Computed values

compound, space group, case, functional, remark, result, experiment
BaCaNb2O6, P4/mmm, -2% biaxial strain in the (001) plane, GGA-PBEsol, -, out-of-plane strain normal to (001) 1.301 %, -
CdSn2ZnO4, Imm2, at 3 gigapascals, rev-vdW-DF2, -, electron band mass 0.70 m_e, -
cubic lead(II) titanate, Pm-3m, -, PET-OMat-S (machine-learned potential), -, arithmetic mean of the Voigt and Reuss shear moduli 89.34 GPa; isotropic Young's modulus in the Voigt–Reuss–Hill (VRH) scheme 228.1 GPa; C11 277.9 GPa; C12 116.2 GPa; C44 95.50 GPa; Voigt-Reuss-Hill Poisson ratio ν_VRH 0.277, "C11 = 234 GPa (cubic paraelectric, 783 K), C44 = 62 GPa (cubic paraelectric, 783 K); PbTiO3 (P4mm): Young's modulus = 81 GPa (298 K); PbTiO3 (phase not stated): Poisson's ratio = 0.2 (approximate, ceramic with PbTiO3 main phase)"
SnGeSiN4, Pm, -, PET-OMAD-S (machine-learned potential), without LO-TO splitting, top zone-centre optical mode 958 cm-1, -
InGaAl2O6, R3, -, TPSS, -, calculated band gap 3.03 eV, -
Cd6SSe3Te2, C2/m, -, GGA-PBEsol, -, enthalpy of formation -0.39 eV per atom, -
Sc3In2GaN6, R3, -, HSE06 hybrid DFT, -, calculated band gap 2.60 eV, -
Lu4CoSn8, Pmm2, +0.5% (001) biaxial strain, r2SCAN meta-GGA, -, N(E) within ~0.4 eV of E_F 0.468 states/eV per atom; elastic strain energy 0.316 meV atom⁻¹; mean in-plane normal stress in the tension-positive convention 0.626 GPa, -